First-principles data

DFT (r2SCAN) run on NbIr [P4/mmm], V substituting for Nb, 1 in 16 finished: substitution energy = 0.1 eV
SevenNet-0 (machine-learned potential) run on Hf5Co2Pt [Fmmm], Cu substituting for Co, 1 in 8 (remark: doubtful) finished: substitution energy = 0.8 eV
DFT-PBEsol run on CoLa6Zn2 [P-62m], Cu-on-Zn substitution (Cu_Zn), 1 in every 6 substituted finished: substitution energy = 0.4 eV
DFT (r2SCAN) run on CaO3Ti [Imma], S-on-O substitution (S_O) (4-fold site), 1 in every 24 substituted finished: substitution energy = 4.4 eV